Simulation summary

| crystal | space group | functional | remark | enthalpy of formation [eV per atom] | measured |
|---|---|---|---|---|---|
| AuCuV2Se4 | P-6m2 | PET-OMat-S (machine-learned potential) | - | -0.38 | - |
| Ge3Si3N8 | R3 | PET-OMat-S (machine-learned potential) | - | -0.54 | - |
| Zr3Ge3N8 | #146 | PBE | doubtful: it includes the strain energy of another functional's geometry | -0.57 | - |
| CdS | #186 | PBE | doubtful: it includes the strain energy of another functional's geometry | -0.63 | CdS (α, wurtzite, P63mc): formation enthalpy = -34.5 kcal/mol (298 K) |